| compound | symmetry | case | method | remark | result |
|---|---|---|---|---|---|
| hydroxylated wurtzite ZnO(0001), with 5.6 bridging OH per nm² | - | surface Zn atom (bonded to 3 O, and to N of the adsorbate; 0.7 Å below the adsorbate-free surface's top heavy atom) beside the adsorbed product of the step O-H* + Hf(NMe2)4 → O-Hf(NMe2)3* + HNMe2, coverage 0.92 per nm² | r2SCAN on r2SCAN+rVV10 geometries | the slab has an unscreened polarization field; the product may have lower forms | ground-state Bader charge of Zn 1.33 e; Bader atomic charge q(Zn) in the core-hole final state, hole charge counted 1.87 e |
| bare amorphous InGaZnO4 | - | surface Zn atom (bonded to 3 O, and to N of the adsorbate; 1.5 Å below the adsorbate-free surface's top heavy atom) beside intact adsorbed SiMe3(NMe2), coverage 0.86 per nm² | r2SCAN on r2SCAN+rVV10 geometries | one small patch, and a learned potential made the glass | ground-state Bader charge of Zn 1.27 e; Bader atomic charge q(Zn) in the core-hole final state, hole charge counted 1.84 e |
| GaSb (gallium antimonide) | F-43m, no. 216 | Ga-site Zn at the (111) ISF, defect charge of -1 | DFT (r2SCAN) | - | Bader charge on Zn at the site closest to the fault plane 0.34 e; nearest-neighbor distance of Zn on the site nearest the fault plane 2.623 Å; Bader charge of Zn far from the fault 0.33 e; Zn nearest-neighbour distance far from the fault plane 2.617 Å |
| alpha-Al2O3 | R-3c | F on O's site next to Zn on Al's site, charge 0, atom: Zn with 5 O at 1.89 to 2.22 Å and 1 F at 2.36 Å, part of the defect | DFT (r2SCAN) | - | ground-state Bader charge of Zn 1.35 e |
| an extra Zn atom in amorphous SiO2 of low density | - | charge +2, mean over cells' lowest sites | DFT (r2SCAN) | the glass is a bond-switching model | Zn Bader charge 1.42 e; N↑ − N↓ 0 μB |
| single Zn atom on freestanding pristine monolayer 1H-TaS2 | - | at the relaxed adatom position | rev-vdW-DF2 | - | Zn Bader charge 0.79 e; atomic moment of zinc by Hirshfeld analysis 0.00 μB; N↑ − N↓ 0 μB; shortest Zn-S distance 2.31 Å; shortest Zn-Ta distance 2.87 Å |
| one Zn atom on suspended single-layer h-BN with a 21.8° tilt GB made of 5-7 rings, B-B bonded | - | in its adsorbed configuration, reached from the upper face | r2SCAN+rVV10 | - | Zn Bader charge 0.07 e; atomic moment of zinc by Hirshfeld analysis 0.00 μB; N↑ − N↓ 0 μB; shortest Zn-B distance 2.78 Å |
| InSb | F-43m | Zn on In's site at the intrinsic stacking fault on (111), charge -1 | r2SCAN (VASP) | - | Bader charge on Zn at the site closest to the fault plane 0.4 e; minimum Zn–Sb separation for the site nearest the fault plane 2.670 Å; distance of the Zn atom from its nominal position when occupying the site nearest the fault plane 0.01 Å; Bader charge of Zn far from the fault 0.3 e; shortest nearest-neighbour distance d(Zn–Sb) at a site remote from the fault 2.664 Å; distance of the Zn atom from its ideal site in the bulk-like region far from the fault 0.01 Å |